Compound & Space group & Method & Computed energy band gap [eV] \\
\hline
F₆H₈N₂Ti & P-3m1 & r2SCAN meta-GGA & 5.58 \\